Computed values

1. β-N4Si3, Ta_i, charge -2, spin 1/2, about C1 symmetry, nucleus: Ta with 5 N at 2.39 to 2.69 Å and 3 Si at 2.46 to 2.70 Å, part of the defect and with the most spin: DD-PBE0 on HSE06 geometries (remark: transition-metal guests' couplings missed their lab check; a lower, rearranged state exists; the orbital term is left out, and may be large; the isotropic part lacks core polarization) axial component b of the ¹⁸¹Ta hyperfine tensor (A∥ = A_iso + 2b) -15.3 MHz